Calculated properties

W-doped MgZnO2 (Pmc2₁) with 3.12% of the Mg sites replaced by W (6.6×10²⁰ cm⁻³), long-range-ordered alloy, q = 0 dopant with periodic images, r2SCAN lattice of the undoped host, site point group m, no SOC / LAK on r²SCAN geometries (remark: not checked against measurements; another form is close in energy, and other methods may prefer it) / magnetic moment per dopant: 2.87 μB / magnetic moment on W: 1.89 μB / magnetic moment on W's neighbors: 0.29 μB
a 6-atom Sn cluster on a free monolayer of MoS2, with one top S in 16 missing, lowest form found, unreacted with the surface / HSE06+D3(BJ)//r²SCAN+rVV10 (remark: the same calculation in r2SCAN+rVV10 missed its lab check) / binding energy per atom against free atoms (positive if bound): 3.28 eV
decomposition of N(CH3)2* to CH3NCH2* + H* over silicon-terminated Mo3Si(110) with preadsorbed oxygen (11.8 atoms/nm²), surface cell area 1.35 nm² / harmonic transition-state theory on rev-vdW-DF2 (remark: this method missed its lab check on clean surfaces' barriers; the surface itself rearranges; the layer has a lower arrangement that the search missed) / log10 of the forward rate constant in s⁻¹ (200 °C): 2.7 / log10 of the forward rate constant in s⁻¹ (300 °C): 4.4 / log10 of the forward rate constant in s⁻¹ (400 °C): 5.6
single Hf atom adsorbed at the B step edge (triangular microfacet) of Ru(0001) / transition-state theory on PBEsol (remark: the same calculation in r2SCAN+rVV10 missed its lab check on barriers; the search for paths was incomplete; a saddle lies slightly off the traced path) / rate per path of hopping on the terrace (25 °C): 830000 s⁻¹ / rate per path of hopping on the terrace (100 °C): 1.6e+07 s⁻¹ / rate per path of hopping on the terrace (250 °C): 4.4e+08 s⁻¹ / rate per path of hopping on the terrace (400 °C): 2.8e+09 s⁻¹
CCCHCO(ads) → CHCC(ads) + CO(ads) on Rh(100) / r²SCAN+rVV10//rev-vdW-DF2 (remark: the same calculation in rev-vdW-DF2 missed its lab check) / activation barrier from the adsorbed reactant: 0.49 eV
CaF2 in Fm-3m, interstitial Au / HSE06 (remark: a lower state may be missing; the guest may have taken a host atom's site; spin-orbit coupling matters here, and is left out; less sure for a partly filled d or f shell; the carriers may be the host's own; a charge may not be stable; the host's gap may be too narrow; this method missed its lab check) / transition level above valence band (+3/+2): 1.89 eV / transition level below conduction band (+3/+2): 7.56 eV
N replacing O near the interface of an amorphous Al2O3 layer on amorphous InGa3Zn2O8, site with 2 Al and 1 Ga neighbors in amorphous Al2O3, 1.2 Å away from interface 1 / HSE06 (remark: one site in one model; a metastable level; includes a wider rearrangement of the stack; not converged with the cell's size; an unsure charge correction; this method missed its lab check; includes rebonding) / vertical level above valence band of amorphous InGa3Zn2O8 (charge +4 to +3): 3.26 eV / relaxation energy after the vertical transition (charge +4 to +3): 1.37 eV / mass-weighted displacement ΔQ between the charge states (+4/+3): 13.9 amu^½ Å
4H-SiC(0001), with one OH on each top Si atom, ordered monolayer of the aminosilane C15H35NOSi (O-H* + R-SiMe2(NMe2) → O-SiMe2R* + HNMe2, R = 11-hydroxyundecyl), 2.04 molecules per nm², 1 per cell / rev-vdW-DF2 (remark: this kind of calculation missed its lab check; on the hexagonally stacked one of this polytype's two terraces; such changes were mostly too negative; the uncoated slab has two close forms, which differ in work function; the reference surface relaxed to a lower form) / change in work function on coating (the step in the vacuum level, with no band bending): 0.16 eV
a shorted capacitor of tetragonal (P4mm) PbZr0.5Ti0.5O3 (001) between V(001) electrodes, 16 cation planes thick, ending in (Zr,Ti)O2 below and PbO above, ordered alloy, bcc V strained to fit the film, single domain, polarized toward the top interface / HSE06 band edges on the r²SCAN+rVV10 line-up (remark: this method missed its lab check; the electrode is strained by up to 5.3%; a band edge is near the Fermi level in r2SCAN+rVV10, so carriers may spill into the film) / electron barrier (interface that the polarization points away from): 0.44 eV / electron barrier (interface that the polarization points toward): 0.92 eV / hole barrier (interface that the polarization points away from): 3.09 eV / hole barrier (interface that the polarization points toward): 2.61 eV
amorphous mixed oxide of indium, gallium and zinc in the atomic proportions 4:1:1, In atom (bonded to 6 O at 2.14 to 2.26 Å), quenched structure 5, no defects / r²SCAN with semicore states (remark: such values missed their lab check, which had only other elements; a learned potential made the glass; the sign means little, as η is near 1) / quadrupole coupling C_Q of ¹¹⁵In: 144 MHz
Ta2O5 (amorphous), reaction Ta-O + H2S → Ta-SH + H-O of one molecule with one Ta-O bond, one scissile bond of 1.84 Å selected for a low-lying transition state, with 6 O around the target Ta and 2 Ta around the leaving O, whose other bond is at 141° to it / transition-state theory on r²SCAN+rVV10 (remark: not checked against measurements; a learned potential made the glass; other bonds change too; the search is unsure in glasses with a metal; includes the molecule's move from another atom, where it may react more easily; the attacked bond doesn't fully break; a higher saddle may lie on the way; no tunnelling or back reaction) / log10 of the rate constant in s⁻¹ (once the molecule is beside the bond, 400 °C): 6.9 / log10 of the rate constant in s⁻¹ (once the molecule is beside the bond, 900 °C): 9.4
Sb substituting for Si at the coincidence interface of tetragonal MoSi2(110) with bilayer graphene, solute on the most open Si site, 0.71 nm² per solute atom, 4:13 surface-cell match, 13.9° rotation, graphene strain 2.1% and 1.8% / r²SCAN+rVV10 (remark: not checked against measurements; an idealized interface, with no sites tried inside the graphene) / segregation energy from a substitutional site in bulk MoSi2 (negative if bound): -1.65 eV
(0001) face of hexagonal-phase La2O3 after hydroxylation, with OH at an areal density of 10.0 nm⁻², surface O atom (bonded to 3 La, and to Al of the adsorbate; 0.7 Å below the adsorbate-free surface's top heavy atom) beside the adsorbed product of the step O-H* + AlMe2Cl → O-AlMeCl* + CH4, areal coverage of 0.83 per square nanometer / HSE06 ΔSCF on r²SCAN+rVV10 geometries (remark: its lab check passed, but had no case like this; one of several forms of this termination; the surface is metastable, as it has a lower form; the substrate's O line converged slowly; the product may have lower forms; a little less sure, as it converged slowly) / core-level O 1s binding-energy shift (relative to the substrate's own line): 0.86 eV
cubic indium monophosphide in F-43m, cubic, H_i–N_P complex, charge 0, spin 1/2, about C3v symmetry, nucleus: P with 4 In at 2.56 to 2.57 Å, 8.77 Å from the atom with the most spin, mean of 6 alike / HSE06 (remark: the isotropic part lacks core polarization) / isotropic ³¹P hyperfine coupling a: 5.60 MHz / axial ³¹P hyperfine coupling b (A∥ = a + 2b): 0.52 MHz
InAlP2 in the P-4m2 structure with 6.25% substitution of In by Zn (6.8×10²⁰ cm⁻³), atomically ordered alloy, neutral dopants on a regular lattice, r2SCAN cell of the dopant-free crystal / r²SCAN (remark: not checked against measurements) / mean linear lattice strain if the cell were freed: -0.253 % / lattice strain along c if the cell were freed: 0.014 % / lattice strain perpendicular to c if the cell were freed: -0.386 % / linear lattice strain per dopant density: -3.71 Å³ / calculated change in the band gap from the dopants' lattice strain alone: -0.027 eV
Ge(111), with one H on each top Ge atom, etch step (*Ge)Si(OH)3 + H(g) → *Ge• + SiH(OH)3(g) (H• breaking the last Si-Ge back bond, from the Si side), 1.25 nm² cell / rev-vdW-DF2//r²SCAN+rVV10 (remark: not checked against measurements) / reaction energy (from the separated reactants to the separated products): -1.30 eV / reaction energy (from the separated reactants to the adsorbed products, before desorption): -1.54 eV / desorption energy of the gaseous product: 0.24 eV
SnO2 (amorphous), reaction Sn-O + HBr → Sn-Br + H-O of one molecule with one Sn-O bond, average of 3 typical bonds / PBE0-D3(BJ) on r²SCAN+rVV10 geometries (remark: the same calculation in r2SCAN+rVV10 missed its lab check on reaction energies; a learned potential made the glass; the search is unsure in glasses with a metal; many such bonds gave no path; at some sites it includes a lasting rearrangement of the glass) / reaction energy (from the free gas and the empty glass, negative if favourable): 1.88 eV
F diffusion along the coincidence interface of Ru(0001) with Si-terminated 3C-SiC(111), lattices matched 4:3 by surface cells, in-plane rotation 30°, SiC lattice strained to fit by 1.4% and 1.4% / RPBE (remark: the same calculation in r2SCAN missed its lab check; an idealized interface) / migration barrier of the interstitial F (along [2-1-10]): 0.80 eV / migration barrier of the interstitial F (along [01-10]): 0.80 eV
zircon (ZrSiO4), Va_Zr defect, M_tot = 1 μ_B at q = -1, M_tot = 0 μ_B at q = -2 / HSE06 (remark: one charge is never the lowest (negative U); such energies were too low in their lab check) / vertical emission energy if radiative (electron capture at charge -1): 3.45 eV / vertical photoionization energy (electron release from charge -2): 6.09 eV / vertical emission energy if radiative (hole capture at charge -2): 0.37 eV / vertical photoionization energy (hole release from charge -1): 3.01 eV
SrHfO3 perovskite with 2 Er on Hf sites and 1 oxygen vacancy per 8 f.u., unstressed, most stable arrangement identified, Pm space group / r²SCAN+rVV10 (remark: not checked against measurements) / effective coordination number of Hf: 6 / largest displacement of Hf from its ideal site: 0.04 Å / mean bond length of Er: 2.137 Å / shortest bond of Er: 2.030 Å / effective coordination number of Er: 4.9 / largest displacement of Er from its ideal site: 0.12 Å
SiFN(CH3)2(ads) → SiN(CH3)2(ads) + F(ads) on Si-terminated Mo5Si3(110) / rev-vdW-DF2 (remark: not checked against measurements) / reaction energy (each species adsorbed separately): 0.23 eV
elementary step Co(CH2CHCH2)(CO)2* → Co(CO)2* + CH2CHCH2* on CoSi2(110) with mixed Co/Si termination / harmonic transition-state theory on optB88-vdW//rev-vdW-DF2 (remark: the same calculation in rev-vdW-DF2 missed its lab check on barriers; the barrier may be too low, as DFT didn't follow the whole path) / log10 of the forward rate constant in s⁻¹ (200 °C): 7.2 / log10 of the forward rate constant in s⁻¹ (300 °C): 8.3 / log10 of the forward rate constant in s⁻¹ (400 °C): 9.2 / log10 of the backward rate constant in s⁻¹ (300 °C, per site at unit coverages): 5.9
WN/o-Hf0.5Zr0.5O2/WN stack in short circuit ((001)-oriented Pca2_1 film, N-terminated (0001) electrodes), single-domain ordered-alloy film of 8 cation layers, abrupt interfaces, NiAs-type WN coherently strained to the film, cubic fluorite as the polarization reference / self-consistent HSE06 on r²SCAN+rVV10 geometries (remark: the same calculation in HSE06 missed its lab check; the electrode is strained by up to 7.2%; the relaxation didn't fully converge; an electrode reconstructed; a hybrid is unreliable in the metal) / electron barrier (interface that the polarization points away from): 1.51 eV / hole barrier (interface that the polarization points toward): 2.12 eV
clean m-ZrO2(-111), F atom (bonded to N; one of 3 alike) of intact adsorbed NF3, areal coverage of 0.75 per square nanometer / PBEsol ΔSCF on r²SCAN+rVV10 geometries (remark: not checked against measurements; at best metastable, as a reacted form is lower; less sure, as electrons probably drifted into a level that the hole pulls down) / core-level F 1s binding-energy shift (relative to F bonded to N in gaseous NF3): -1.06 eV